{"compound": "CsK2Bi", "space_group": "Fm-3m, cubic", "method": "PET-OMAD-S (machine-learned potential)", "volume [Å3/atom]": 41.0}
{"compound": "MoGe", "space_group": "Pm-3m", "method": "PET-OMat-S (machine-learned potential)", "E_form [eV atom⁻¹]": 0.13}
{"compound": "CdHg2Zn3S6", "space_group": "Pmm2", "method": "r²SCAN", "volume [Å3/atom]": 22.5}
{"compound": "spinel Ni2GeO4", "system": "under biaxial strain of +1% in the (001) plane", "method": "r²SCAN", "remark": "without LO-TO splitting", "highest-frequency Γ mode without LO–TO splitting [cm⁻¹]": 729}
{"compound": "Mg3Zr2", "space_group": "R-3m", "system": "+3% biaxial strain in the (0001) plane, other dimensions held", "method": "PET-MAD-S 1.6 (machine-learned potential)", "E_strained − E_unstrained [meV atom⁻¹]": 14.98, "mean in-plane normal stress in the tension-positive convention [GPa]": 3.332}
{"compound": "Li3CeBi2", "space_group": "P-3m1, trigonal", "system": "under biaxial strain of -1.5% in the (10-10) plane", "method": "PET-OMat-S (machine-learned potential)", "remark": "without LO-TO splitting", "highest-frequency Γ mode without LO–TO splitting [cm⁻¹]": 355}
{"compound": "Ti6InSn", "space_group": "P-6m2, hexagonal", "method": "MACE-MPA-0 (machine-learned potential)", "E_form [eV atom⁻¹]": -0.22}
{"compound": "ScZn3AlO6", "space_group": "R3m, rhombohedral", "method": "GAM", "remark": "doubtful: it includes the strain energy of another functional's geometry", "E_form [eV atom⁻¹]": -1.93}